First-principles data

Within rSCAN, Rh₃Ni₂Y (Cmmm) (remark: doubtful: the cell and its end members may not have kept one structure) is found to have a mixing energy relative to YNi₅ and YRh₅ in the P6/mmm structure of 6.009 meV atom⁻¹.